Computed values

With LC-ωPBE, we obtain for a Ge dangling bond (backed by three Ge) near the interface of GeO2 on Ge(001) (1.5 Å into the Ge from interface 2, total charge 0, reaction: Ge• + HCl → Ge-Cl + H) (remark: one path at one site in one model; the released atom ends up bonded, not free; an end point may not be fully relaxed; the path dips below its start; the reactants have a lower arrangement; not checked against measurements) an E$_{FS}$ − E$_{IS}$ of 0.08 eV. Calculations on an intact Hf–O bond close to the interface between amorphous HfO$_{2}$ and the amorphous SiO$_{2}$ beneath it (model 2) (0.9 Å into the amorphous HfO2 from interface 1, total charge 0, reaction: among the atoms of Hf-O + H2, a step that breaks Hf-O and H-H and forms Hf-O, Hf-H, Hf-O and O-H) with r2SCAN+rVV10 (remark: one path at one site in one model; may include a change elsewhere in the stack; the end differs between HSE06 and r2SCAN; not checked against measurements) yield an E$_{FS}$ − E$_{IS}$ of 0.44 eV.